bare Cu(111) against SiOCH (modelled by methylated amorphous SiO₂ with 2.8 Si-CH₃ and 1.4 OH per nm²), initial uptake of RuO4 after the inhibitor HCOOH (100 Pa; a layer with a one-molecule gap in each cell wherever it stays), under 10 Pa of precursor by transition-state theory on rev-vdW-DF2//r²SCAN+rVV10 (no better than guessing on published processes) (remark: this method missed its lab check on sticking probabilities; first steps on ideal surfaces, not a film's selectivity; one patch of a glass that a learned potential made; the slab may have a lower form; this approach missed its lab check on selectivity; uptake on SiOCH may be too low) -> log10 of the uptake rate on Cu(111) over that on SiOCH (350 °C) 6.3